We ran GW (G0W0@PBE) on Al3P2As in P3m1, no. 156 and found that its computed minimum direct energy gap is 3.165 eV.